Computed values

Be2ZnTe3 (#9)
functional: r2SCAN+rVV10
calculated smallest valence-to-conduction band gap at the same k-point: 2.692 eV

GeS(11-20) surface (#160), 7.5-Å-thick slab
functional: HSE06@PBE
calculated bandgap: 1.4 eV
experiment: bulk GeS (Pnma): band gap = 1.6 eV

Mg2Ga3AlO8 (#12)
functional: r2SCAN
lattice parameter a: 10.04 angstrom
unit-cell edge length b: 5.769 angstrom
c-axis length: 5.846 angstrom

Ba2MgIrO6 (#225)
functional: HSE06
remark: not the ground state
largest local spin magnetic moment μ_spin: 1.607 μB

Nb2Ru3Al(101) surface (#123), 11.7-Å-thick slab
functional: r2SCAN+SOC
surface energy per unit area: 2.8 J/m2

ZnMnAsO (#99), neutral O-site vacancy, supercell size: 32 atoms
functional: r2SCAN+rVV10
remark: doubtful
electronic density of states near the Fermi level (within about 0.4 eV): 0.291 states/eV per atom

Ir8Pt (I4/mmm), (101) surface, 10.4 Å film
functional: PBEsol
workfunction: 5.4 eV

BaSrGe2N4 (I-4)
functional: PBEsol
C33: 114.4 GPa
C44: 60.69 GPa
highest phonon frequency at q = 0 for the cell used in the calculation: 758.6 cm-1
Poisson's ratio ν_H in the Hill approximation: 0.305
longitudinal sound velocity v_l (polycrystalline): 5.543 km s⁻¹
isotropic aggregate V_S: 2.937 km s⁻¹

Ag3Cu4 (I4mm), Zn substituting for Cu (site 2 of 4), 5% Zn
functional: LDA
electronic density of states near the Fermi level (within about 0.4 eV): 0.278 states/eV per atom

V3Mo2Pd (P4/mmm)
functional: PET-OMat-S (machine-learned potential)
minimum optical phonon frequency ω_min at the Γ point (imaginary modes negative): 79.65 cm-1

Fe3Pd13 (#38), neutral Pd-site vacancy (site 5 of 7), 32-atom supercell, Pd-rich conditions
functional: SevenNet-0 (machine-learned potential)
defect formation energy: 1.4 eV

InBi (#129), P on the In site, 1 out of 16
functional: LDA
remark: doubtful: it includes the strain energy of another functional's geometry
substitution energy E_sub: 0.8 eV

BaLa3(11-20) surface (#166), 11.2-Å-thick slab
functional: HISS+SOC
calculated bandgap: 0.0 eV

Ti4Ni2P3(010) surface (#38), 10.7-Å-thick slab
functional: HSE06
remark: doubtful: the smearing may have much effect on the result
workfunction: 3.5 eV

SrPd2P4(100) surface (#139), 6.9-Å-thick slab
functional: mBEEF
remark: doubtful
workfunction: 4.4 eV

Cs3Rb2AuBi2(10-10) surface (#166), 5.5-Å-thick slab
functional: PBEsol
surface energy per unit area: 0.2 J/m2